DFT results

formula & functional & remark & ΔE of reaction with adsorbates at infinite separation [eV] \\
\hline
SiF(CH$_3$)$_2$* fragmentation step giving SiFCH$_3$* + CH$_3$* on an Pt(111) slab & optB88-vdW//rev-vdW-DF2 & not checked against measurements & -0.47 \\